First-principles data

Task: estimate the HSE06 on r²SCAN+rVV10 geometries result for orthorhombic Pca2_1 HfO$_{2}$ with Gd and Sc on 6.25% and 6.25% of the cation sites and compensating V_O on 3.12% of the O sites (stress-free, one quasi-random Hf28Gd2Sc2O62 cell, uniform polarization reversal through the tetragonal structure) (remark: not checked against measurements).
Answer: switching barrier 45.5 meV per formula unit

Task: estimate the GGA-PBEsol result for Cu/Cu(100), single adatom at a close-packed step with alternating Cu and Co edge atoms (remark: the same calculation in r2SCAN+rVV10 missed its lab check on barriers; the added element's arrangement is assumed).
Answer: hopping barrier on the upper terrace 0.635 eV, hopping barrier along the step's foot 0.373 eV, barrier for descending the step by a hop, from its upper edge 0.828 eV, Ehrlich-Schwoebel barrier by a hop (descent saddle less terrace saddle) 0.122 eV, barrier for descending the step by exchange, from its upper edge 0.592 eV and Ehrlich-Schwoebel barrier by exchange (descent saddle less terrace saddle) -0.114 eV

Q: What does ωB97M-V/SMD//B3LYP-D4 give for the aqueous GeH$_{2}$(OH)-TeGeH$_{3}$ + HF reaction (Ge–Te cleavage, GeTe cluster model) (3 further explicit waters, etchant at 1 mol/L, associative path) (remark: this method missed its lab check)?
A: The gas-phase electronic part of the Gibbs energy barrier at 25 °C is 23.2 kJ/mol, the continuum solvation part of the Gibbs energy barrier at 25 °C is -22.7 kJ/mol, the zero-point part of the Gibbs energy barrier at 25 °C is 10.5 kJ/mol, the thermal enthalpy part of the Gibbs energy barrier at 25 °C is -1.5 kJ/mol and the entropic (-TΔS) part of the Gibbs energy barrier at 25 °C is 54.1 kJ/mol.

Task: estimate the ωB97M-V//ωB97X-D3(BJ) result for the Mn(CO)⁻ + Cl dissociation channel of electron attachment to an isolated MnCl(CO) molecule (remark: not checked against measurements; spin-contaminated).
Answer: thermochemical threshold energy at 0 K 3.77 eV

Q: What does HSE06 ΔSCF on r²SCAN geometries give for a vacancy of O next to a vacancy of O in alpha-quartz SiO2 (P3221) (charge +2, atom: O with 3 Si at 1.77 to 1.81 Å, 1.8 Å from the defect) (remark: such values missed their lab check; an unsure alignment)?
A: The core-level O 1s binding-energy shift (relative to the perfect crystal) is 3.56 eV.

Task: estimate the r²SCAN result for Zr substituting for Ru at the (10$\bar{1}$2) coherent twin boundary in Ru (P6$_{3}$/mmc, hexagonal) (remark: not checked against measurements).
Answer: segregation energy (on the tighter site in the fault plane, negative if bound) 0.263 eV and segregation energy (on the lowest site near the fault, negative if bound) -1.050 eV

Q: What does PBEsol ΔSCF on r²SCAN+rVV10 geometries give for an O atom (in OH; bonded to H, and to Ta of the surface) of reacted acetic acid (split into C2H3O (on Ta) and OH (on Ta)) on bare cubic TaN(100), distorted (coverage 0.65 per nm²) (remark: not checked against measurements; the thin slab distorts; the surface is metastable, as it has a lower form; the slab is probably too thin, so it may be 0.4 eV off; other products may be lower)?
A: The core-level O 1s binding-energy shift (relative to O bonded to H and C in gaseous AcOH, after adding the adsorbate-free surface's work function) is -5.29 eV.

Q: What does r²SCAN give for the V$_{O}$–S$_{O}$ center in baddeleyite-type HfO$_{2}$ (charge +2, on the O site with 3 Hf at 2.04 to 2.14 Å) (remark: such values missed their lab check, which had only other elements; the frozen core may make Hf's shifts 10 to 20% too large)?
A: The initial-state Hf 4f binding-energy shift from the perfect crystal (one atom 2.0 Å from the defect's centre) is 0.52 eV, the initial-state Hf 4f binding-energy shift from the perfect crystal (one atom 2.7 Å from the defect's centre, the 3rd highest in value of 3 sorts there) is 0.46 eV, the initial-state Hf 4f binding-energy shift from the perfect crystal (one atom 2.7 Å from the defect's centre, the 2nd highest in value of 3 sorts there) is 0.55 eV, the initial-state Hf 4f binding-energy shift from the perfect crystal (one atom 2.7 Å from the defect's centre, the highest in value of 3 sorts there) is 0.70 eV and the initial-state Hf 4f binding-energy shift from the perfect crystal (one atom 3.6 Å from the defect's centre) is 0.54 eV.

Q: What does HISS give for a single oxygen vacancy near the interface between (100)-oriented orthorhombic Hf$_{0.5}$Zr$_{0.5}$O$_{2}$ and the amorphous SiO$_{2}$ beneath it (4.5 Å into the orthorhombic Hf0.5Zr0.5O2 from interface 2, at a site bonded to 1 Hf + 2 Zr) (remark: one site in one model; a metastable level in HSE06; the same calculation in HSE06 missed its lab check)?
A: The transition level above valence band of orthorhombic Hf0.5Zr0.5O2 (0/-1) is 5.85 eV and the transition level above valence band of orthorhombic Hf0.5Zr0.5O2 (-1/-2) is 5.93 eV.

Q: What does transition-state theory on ωB97M-V//r²SCAN+rVV10 give for the reaction OH* + AcOH → OAc* + H2O (AcOH = acetic acid) on β-Si$_{3}$N$_{4}$(0001) slab carrying 6.0 OH and 6.0 NH surface groups per nm² (1.50 nm² cell, gas at 10 Pa) (remark: r2SCAN+rVV10 missed its lab check on sticking probabilities; the slab has a lower form)?
A: The log10 of the net rate per site in s⁻¹, ignoring competing reactions (150 °C) is -14.3, the log10 of the net rate per site in s⁻¹, ignoring competing reactions (250 °C) is -11.7, the log10 of the net rate per site in s⁻¹, ignoring competing reactions (350 °C) is -10.0 and the log10 of the net rate per site in s⁻¹, ignoring competing reactions (450 °C) is -8.7.

Q: What does rev-vdW-DF2 give for c-CH(SiCl$_{3}$)CHCHCHCH adsorbed on the Si-terminated h-MoSi$_{2}$(10$\bar{1}$1) surface (remark: this method missed its lab check on binding energies)?
A: The harmonic free energy of adsorption at 10 Pa (200 °C) is 0.09 eV, the harmonic free energy of adsorption at 10 Pa (300 °C) is 0.39 eV and the harmonic free energy of adsorption at 10 Pa (400 °C) is 0.69 eV.

Task: estimate the PBE0-D3(BJ) result for the gas-phase reaction MoCl(OH)4 → Mo(OH)4 + Cl.
Answer: bond dissociation enthalpy at 298 K 320.6 kJ/mol and reaction entropy at 298 K and 1 bar 154 J/(mol K)

Q: What does rev-vdW-DF2 give for the reaction Ti(NH2)(Cp)* → Ti(Cp)* + NH2* on N/Ti-terminated TiN(100) (remark: this method missed its lab check)?
A: The activation barrier from the adsorbed reactant is 1.86 eV.

Task: estimate the HSE06 (partly with r²SCAN force constants) + T-matrix and Boltzmann transport result for the point defect Ga$_{Si}$ in zinc blende GeSi (ordered model, charge -1, no free-carrier scattering, 1e20 defects/cm³) (remark: the same calculation in r2SCAN missed its lab check on dopants that give free carriers; the real, disordered material conducts heat much less well).
Answer: mean phonon-defect scattering rate (0.5 THz) 0.0049 ns⁻¹, mean phonon-defect scattering rate (1 THz) 0.094 ns⁻¹, mean phonon-defect scattering rate (1.5 THz) 0.73 ns⁻¹, mean phonon-defect scattering rate (2 THz) 6.3 ns⁻¹, mean phonon-defect scattering rate (3 THz) 63 ns⁻¹ and mean phonon-defect scattering rate (4 THz) 33 ns⁻¹

Q: What does PBEsol ΔSCF on r²SCAN+rVV10 geometries give for a C atom (bonded to 2 H and 2 C; one of 2 alike) of gaseous trimethyl(pyrrolidino)silane (SiMe3(NC4H8)) (isolated molecule)?
A: The core-level C 1s binding energy (from the vacuum level, calibrated to one measured line) is 290.46 eV and the core-level C 1s binding-energy shift (relative to C bonded to 4 H in gaseous CH4) is -0.38 eV.

Q: What does r²SCAN give for S substituting for Al at the coincidence interface of RuAl(110) with Ti(0001) (one solute atom per 1.26 nm², matched at 10:18 surface cells, rotated by 5.3°, Ti strained by -2.2% and -4.2%) (remark: not checked against measurements; an idealized interface, with no sites tried inside the Ti; the conductor would break within itself first)?
A: The free-surface segregation energy from a substitutional site in bulk RuAl (negative if bound) (solute on the RuAl fracture surface) is -1.46 eV.

Task: estimate the a collision-limit estimate on ωB97M(2)//PBE0-D3(BJ) result for the gas-phase reaction GaMe2(NCO) → GaMe2 + NCO (remark: not checked against measurements).
Answer: log10 of an upper bound on the high-pressure rate constant in s⁻¹ (200 °C) -32.7, log10 of an upper bound on the high-pressure rate constant in s⁻¹ (300 °C) -23.8 and log10 of an upper bound on the high-pressure rate constant in s⁻¹ (400 °C) -17.6

Q: What does r²SCAN give for an O atom (neighbours Ga at 1.85 Å (which has 4 O), Zn at 1.97 Å (4 O), Ga at 2.09 Å (5 O), Zn at 2.11 Å (6 O); 2.4 Å from the defect) at interstitial H (charge 0; as H on metal; nearest metals Zn at 1.7 Å, Ga at 2.2 Å, Zn at 2.8 Å, Ga at 2.8 Å and Ga at 3.0 Å) in amorphous InGaZnO4 (remark: a learned potential made the glass; this form is never the stable one in HSE06)?
A: The net s spin on the atom (in its PAW sphere) is 0.003 electrons and the net p spin on the atom (in its PAW sphere) is 0.055 electrons.

Task: estimate the rev-vdW-DF2 result for a Ga monomer on bare GaN(10$\bar{1}$0) (remark: the same calculation in r2SCAN+rVV10 missed its lab check on barriers).
Answer: hopping diffusion barrier in the easiest direction 0.276 eV and hopping diffusion barrier in the second easiest direction 0.998 eV

Task: estimate the HSE06 result for an O vacancy with added Cl near the interface of amorphous Al2O3 on bixbyite In2O3(001) (0.0 Å into the bixbyite In2O3 from interface 1) (remark: one site in one model; includes a wider rearrangement of the stack; not checked against measurements).
Answer: passivation reaction energy (negative if exothermic) exchanging atoms with Cl2 molecules (Fermi level at mid-gap of bixbyite In2O3) -2.38 eV and passivation reaction energy (negative if exothermic) from HCl, releasing 1/2 H2 (Fermi level at mid-gap of bixbyite In2O3) -1.40 eV

Q: What does rev-vdW-DF2 give for the band of the antisymmetric deformation of SiH3 bonded to C (the lower in wavenumber of 2 such; one mode per cell) at the reacting site after the step SiH4(g) → SiH3* + H* (at two bonded surface atoms (bare Si and bare C)) on otherwise H-terminated 4H-SiC(11$\bar{2}$0) (1.1 nm² cell) (remark: the product may have lower forms)?
A: The harmonic wavenumber is 918 cm-1.

Q: What does PBE0-D3(BJ)//ωB97X-D3(BJ) give for the gas-phase dissociative ionization e⁻ + ZrCpCl3 → ZrCpCl2⁺ + Cl + 2 e⁻ (remark: not checked against measurements)?
A: The thermochemical threshold energy at 0 K is 11.55 eV.

Task: estimate the HSE06 result for V_N near the SiO$_{2}$/GaN interface on the polar faces of GaN (5.9 Å into the GaN from interface 2, the N face, (000-1), of GaN against SiO2, at a site bonded to 4 Ga) (remark: one site in one model; this method missed its lab check).
Answer: transition level above valence band of GaN (+1/0) 3.03 eV, transition level below conduction band of GaN (+1/0) 0.18 eV, transition level above valence band of amorphous SiO2 (+1/0) 4.11 eV, transition level below conduction band of amorphous SiO2 (+1/0) 3.36 eV, transition level above valence band of GaN (0/-1) 3.11 eV and transition level below conduction band of GaN (0/-1) 0.11 eV

Task: estimate the ωB97M-V//ωB97X-D3(BJ) result for gaseous Ta(NH2)2 (name: diamidotantalum).
Answer: ground-state spin multiplicity 2